First-principles data

Q: What does r²SCAN give for Y2Pd3ZnAl4 (P-4m2)?
A: The enthalpy of formation is -0.8 eV/atom.

Task: estimate the r²SCAN result for TaCoRu (P63/mmc).
Answer: unscreened Drude ħω_p 4.07 eV, smallest principal value of unscreened ħω_p 3.89 eV, lowest plasmon excitation energy 11.27 eV, solar-weighted absorptance of an optically thick sample 42 %, daylight transmission at 10 nm thickness 13 % and bandwidth of hyperbolic dispersion 0.00 eV

Q: What does HSE give for ZnCr2Se2S2 (F-43m)?
A: The calculated minimum vertical gap between the valence and conduction bands is 2.08 eV.

Q: What does HSE06 + spin-orbit coupling give for BiInTe (Pnma)?
A: The hole effective mass along the heaviest direction is 3.6 mₑ, the DOS effective mass m*_DOS (holes) is 0.84 mₑ and the 300 K effective density of valence-band states NV is 1.9e+19 per cm³.

Task: estimate the r2SCAN + spin-orbit coupling result for LiBiO2 (P4/nmm).
Answer: magnitude of the valence-band spin splitting 0.00 meV, linear-in-k valence-band spin-splitting parameter 0.00 eV Å, conduction-band spin splitting 0.00 meV and spin-splitting parameter α of the conduction band 0.00 eV Å

Q: What does r2SCAN+U+rVV10 give for TlFeI3 (Pnma)?
A: The stiffness coefficient c11 is 29.5 GPa, the stiffness coefficient c12 is 18.3 GPa, the stiffness coefficient c13 is 18.4 GPa, the stiffness coefficient c22 is 42.7 GPa, the stiffness coefficient c23 is 15.5 GPa and the stiffness coefficient c33 is 39.0 GPa.

Q: What does r²SCAN give for V4Cr2Ga (R-3m)?
A: The per-atom electron population of the occupied V(3d) states is 4.0, the vanadium 3d band centre (filled states only, Fermi level at zero) is -1.27 eV, the per-atom electron population of the occupied Cr(3d) states is 5.1, the chromium 3d band centre (filled states only, Fermi level at zero) is -1.77 eV, the per-atom electron population of the occupied Ga(4s) states is 1.2 and the gallium 4s band centre (filled states only, Fermi level at zero) is -7.16 eV.

Task: estimate the r²SCAN result for MoPt2Ge2Si (Pmc21).
Answer: molybdenum electric field gradient (Vzz) -4.07 ×10²¹ V/m², asymmetry parameter of the electric field gradient at Mo 0.49, size of the Mo NMR quadrupolar coupling CQ 2.17 MHz, highest Mo NQR frequency 0.623 MHz, silicon electric field gradient (Vzz) 3.36 ×10²¹ V/m² and asymmetry parameter of the electric field gradient at Si 0.78

Task: estimate the r²SCAN result for Ti5In2Ga (I4/mmm).
Answer: bulk resistivity times mean free path along the axis where the product is largest 43.6 ×10⁻¹⁶ Ω m²

Task: estimate the r2SCAN+U result for Na8Mn4O11 (P1).
Answer: me* (DOS) 7.8 mₑ, conduction band effective density of states Nc at room temperature 5.5e+20 per cm³, separation between the lowest conduction band and the next one of the same spin 0.06 eV, absolute energy difference between the majority- and minority-spin conduction band edges 0.01 eV, mh* 8.5 mₑ and DOS effective mass m*_DOS (holes) 6.4 mₑ

Task: estimate the r2SCAN+rVV10 result for BaCaRhGa (R3m).
Answer: bulk resistivity times mean free path along the axis where the product is largest 30.9 ×10⁻¹⁶ Ω m²

Task: estimate the r2SCAN+rVV10 result for C11H8CdClN3S (P-1).
Answer: bulk modulus divided by modulus of rigidity 2.47, longitudinal sound velocity 3.50 km/s, transverse wave speed cT 1.80 km/s, Debye sound velocity vD 2.01 km/s, θD 265 K and κL,min 0.77 W m⁻¹ K⁻¹

Task: estimate the r²SCAN result for La2IrPd3Ga4 (P-4m2).
Answer: per-atom electron population of the occupied Pd(4d) states 9.2, palladium 4d band centre (filled states only, Fermi level at zero) -3.59 eV, per-atom electron population of the occupied Ga(4s) states 1.2, gallium 4s band centre (filled states only, Fermi level at zero) -6.69 eV, per-atom electron population of the occupied Ga(4p) states 2.1 and gallium 4p band centre (filled states only, Fermi level at zero) -2.89 eV

Task: estimate the r²SCAN result for Sc6PdIn3 (P21/m).
Answer: mean atomic volume 22 Å^3/atom

Task: estimate the r2SCAN+rVV10 result for K2NaYCl6 (P21/c).
Answer: me* (DOS) 14 mₑ, conduction band effective density of states Nc at room temperature 1.3e+21 per cm³, energy of the next conduction band above the lowest one 0.00 eV, mh* 16 mₑ, DOS effective mass m*_DOS (holes) 17 mₑ and 300 K effective density of valence-band states NV 1.8e+21 per cm³

Task: estimate the r²SCAN result for Y4Mg3Ir (P4/mmm).
Answer: net magnetic moment μ 0.1 Bohr magnetons per atom

Q: What does r²SCAN give for Pd4Cu4Au (I4/mmm)?
A: The mean atomic volume is 14 Å^3/atom.

Q: What does r²SCAN give for MgAu4Ge (C2/c)?
A: The N(EF) with SOC is 0.29 per eV per atom.

Task: estimate the r²SCAN result for TiV5 (P-1).
Answer: largest sphere-integrated spin magnetisation 0.78 μB

Task: estimate the r²SCAN result for ordered ScSb0.75P0.25 (Cmmm).
Answer: stiffness coefficient c11 135 GPa, stiffness coefficient c12 29.4 GPa, stiffness coefficient c13 66.8 GPa, stiffness coefficient c22 171 GPa, stiffness coefficient c23 30.2 GPa and stiffness coefficient c33 131 GPa

Task: estimate the r²SCAN result for Nb3Fe8Rh (P3m1).
Answer: calculated bandgap 0.0 eV

Task: estimate the r²SCAN result for Na2CdSnO4 (P2/m).
Answer: me* (DOS) 0.31 mₑ, conduction band effective density of states Nc at room temperature 4.4e+18 per cm³, energy of the next conduction band above the lowest one 3.61 eV, mh* 2.9 mₑ, DOS effective mass m*_DOS (holes) 7.5 mₑ and 300 K effective density of valence-band states NV 5.2e+20 per cm³

Q: What does r2SCAN+U give for BaScPuO6 (P-31c)?
A: The magnitude of the Pu spin magnetic moment with spin-orbit coupling is 1.13 μB and the total spin moment (SOC included) is 0.96 μB per formula unit.

Q: What does r²SCAN give for Mg8RuCu2 (Immm)?
A: The interband part of Im ε(ω) at a photon energy of 0.5 eV is 67, the interband part of Im ε(ω) at a photon energy of 0.75 eV is 54, the interband part of Im ε(ω) at a photon energy of 1 eV is 46, the interband part of Im ε(ω) at a photon energy of 1.25 eV is 34, the interband part of Im ε(ω) at a photon energy of 1.5 eV is 26 and the interband part of Im ε(ω) at a photon energy of 2 eV is 23.

Task: estimate the r2SCAN+rVV10 result for ScHCl2 (P63/mmc).
Answer: valence-band separation Ev1 − Ev2 0.37 eV

Q: What does r²SCAN give for Ag2MnGaS4 (I-4)?
A: The size of the Ga NMR quadrupolar coupling CQ is 1.60 MHz, the highest Ga NQR frequency is 0.798 MHz, the sulfur electric field gradient (Vzz) is 5.52 ×10²¹ V/m², the asymmetry parameter of the electric field gradient at S is 0.07, the size of the S NMR quadrupolar coupling CQ is 9.26 MHz and the highest S NQR frequency is 4.63 MHz.

Task: estimate the r²SCAN result for Zr3Mn2Au (P4/mmm).
Answer: per-atom electron population of the occupied Zr(4d) states 3.2, zirconium 4d band centre (filled states only, Fermi level at zero) -1.84 eV, per-atom electron population of the occupied Mn(3d) states 5.5, manganese 3d band centre (filled states only, Fermi level at zero) -2.86 eV, per-atom electron population of the occupied Au(5d) states 9.6 and gold 5d band centre (filled states only, Fermi level at zero) -5.23 eV

Task: estimate the r²SCAN result for IrGaAl2 (Cmcm).
Answer: stiffness coefficient c11 140 GPa, stiffness coefficient c12 137 GPa, stiffness coefficient c13 104 GPa, stiffness coefficient c22 204 GPa, stiffness coefficient c23 68.4 GPa and stiffness coefficient c33 230 GPa

Q: What does r2SCAN+rVV10 give for C14H24Br3CoN4 (P-1)?
A: The me* is 4.90 mₑ.

Task: estimate the r²SCAN result for NpOs2Si2 (I4/mmm).
Answer: mean atomic volume 17 Å^3/atom

Q: What does r²SCAN give for ThGa2 (P6/mmm)?
A: The bulk resistivity times mean free path along the axis where the product is largest is 44.0 ×10⁻¹⁶ Ω m².

Task: estimate the r2SCAN+rVV10 shifted to the HSE06 gap result for ScPS4 (P21/c).
Answer: RI (589 nm, ⊥ bc plane) 2.42, refractive index nb at 589 nm 2.53 and index of refraction for c-polarized light (589 nm) 2.67